Calculated properties

LiAuP2(010) [#12], 4.8 Å film by LDA => electron affinity 3.53 eV
KInGe2O6(001) [#15], 8.2 Å film by HISS => electron affinity 4.21 eV
WMo2Se6, neutral molybdenum on the selenium site (MoSe) (next to 2 Mo and 1 W) in a sheet, 27-atom cell by HSE06 (remark: doubtful) => electron affinity 3.55 eV
In3AlSb4 [P3m1], (11-20) surface, 11.3 Å film by MS-B86bl => electron affinity 3.68 eV
Sr3BeN2O(110) [#123], 13.2 Å film by BEEF-vdW => electron affinity 2.33 eV
VOCl [Pmmn], sheet, 1 layer by HSE06 (remark: doubtful: this k-mesh is coarse for a metal) => electron affinity 4.68 eV
ordered K0.2Na0.8I(100) [#71], 9.2 Å film by WC => electron affinity 2.30 eV
InGa3N3As(010) [#8], 3.5 Å film by HSE06 => electron affinity 3.04 eV
MnTeMoO6, neutral oxygen vacancy (VO) (site 3 of 3) in a sheet, 36-atom cell by HSE06 (remark: doubtful) => electron affinity 4.37 eV
CdInPSe, (11-20) film, about 8 Å thick (on the ordered crystal's own axes), with Sb for the outermost P by r2SCAN => electron affinity 3.71 eV
Sn5STe4 [R-3m], (11-20) surface, 4.4 Å film by r2SCAN => electron affinity 3.66 eV
Ca2CuFeO3S, (100) film, about 8 Å thick, with Al for the outermost Fe by r2SCAN (remark: doubtful) => electron affinity 3.51 eV
ZrSeTe [#186], sheet, 5 layers by HSE06+D3(BJ) => electron affinity 4.89 eV
GeBiTe3 [P-31m], sheet, 2 layers by r2SCAN+D3(BJ) => electron affinity 4.23 eV
ordered AlAs0.4Sb0.6(11-20) [#160], 4.2 Å film by HISS => electron affinity 3.55 eV
HfS2 [R-3m], sheet, 1 layer by HSEsol => electron affinity 4.99 eV